{"formula": "InCdRbI4Br2", "sg": "C2", "case": "(001)-plane biaxial strain: +1.5%, cell clamped out of plane", "xc": "HSE06", "average nearest-neighbor distance ⟨d_NN⟩ [Å]": 2.917, "distance from iodine to the closest atom in its first coordination shell [Å]": 2.921, "longest I–neighbour distance in the first coordination sphere [Å]": 3.029}
{"formula": "AlPtSr2", "sg": "R3m", "case": "(0001)-plane biaxial strain: +2.4%, cell clamped out of plane", "xc": "r2SCAN", "average nearest-neighbor distance ⟨d_NN⟩ [Å]": 2.938, "distance from aluminum to the closest atom in its first coordination shell [Å]": 2.563, "longest Al–neighbour distance in the first coordination sphere [Å]": 2.563}
{"formula": "RhYH6", "sg": "R-3m", "case": "-3% [0001] uniaxial strain, lateral dimensions fixed", "xc": "HSE06", "average nearest-neighbor distance ⟨d_NN⟩ [Å]": 1.723, "distance from hydrogen to the closest atom in its first coordination shell [Å]": 1.624, "longest H–neighbour distance in the first coordination sphere [Å]": 1.624}
{"formula": "2H-tungsten disulphide", "case": "[1-100]–[0001] shear strain: +1.2%", "xc": "HSE06+D3", "average nearest-neighbor distance ⟨d_NN⟩ [Å]": 2.391, "distance from tungsten to the closest atom in its first coordination shell [Å]": 2.391, "longest W–neighbour distance in the first coordination sphere [Å]": 2.392}
{"formula": "TlCuTiSe3", "sg": "P21/m", "case": "on the lattice of TlCuTiTe3", "xc": "HSE06", "average nearest-neighbor distance ⟨d_NN⟩ [Å]": 2.608, "mean first-shell distance at the Se site [Å]": 2.594}
{"formula": "Pb3CdTe4", "sg": "R-3m", "case": "+2.4% biaxial strain in the (0001) plane, other dimensions held", "xc": "HSE06", "average nearest-neighbor distance ⟨d_NN⟩ [Å]": 3.230, "distance from lead to the closest atom in its first coordination shell [Å]": 3.285, "longest Pb–neighbour distance in the first coordination sphere [Å]": 3.309}
{"formula": "UAuCu4", "sg": "F-43m", "case": "+2.4% uniaxial strain along [001], other dimensions held", "xc": "PBEsol", "remark": "not the ground state", "average nearest-neighbor distance ⟨d_NN⟩ [Å]": 2.605, "distance from uranium to the closest atom in its first coordination shell [Å]": 2.918, "longest U–neighbour distance in the first coordination sphere [Å]": 3.060}
{"formula": "ordered Mg0.5Zn0.5Sc2Se4", "sg": "F-43m", "case": "(001)-plane biaxial strain: +1%, cell clamped out of plane", "xc": "r2SCAN", "average nearest-neighbor distance ⟨d_NN⟩ [Å]": 2.586, "distance from selenium to the closest atom in its first coordination shell [Å]": 2.512, "longest Se–neighbour distance in the first coordination sphere [Å]": 2.743}
{"formula": "Zn7W", "sg": "I4/mmm", "case": "lattice fixed to that of WNi7", "xc": "PBEsol", "average nearest-neighbor distance ⟨d_NN⟩ [Å]": 2.425, "average of the 12 shortest interatomic distances from the Zn site [Å]": 2.488}
{"formula": "NiPt2Fe", "sg": "P4/mmm", "case": "[110]–[001] shear strain: +2.25%", "xc": "r2SCAN", "average nearest-neighbor distance ⟨d_NN⟩ [Å]": 2.630, "distance from nickel to the closest atom in its first coordination shell [Å]": 2.630, "longest Ni–neighbour distance in the first coordination sphere [Å]": 2.726}
{"formula": "Co2Cu2Fe3", "sg": "C2/m", "case": "lattice fixed to that of Ru3Cu2Co2", "xc": "PBEsol", "average nearest-neighbor distance ⟨d_NN⟩ [Å]": 2.527, "average of the 12 shortest interatomic distances from the Fe site [Å]": 2.581}
{"formula": "CrSeBr", "sg": "C2/m", "case": "on the lattice of CrTeBr", "xc": "r2SCAN+rVV10", "average nearest-neighbor distance ⟨d_NN⟩ [Å]": 2.557, "average of the 3 shortest interatomic distances from the Se site [Å]": 2.508}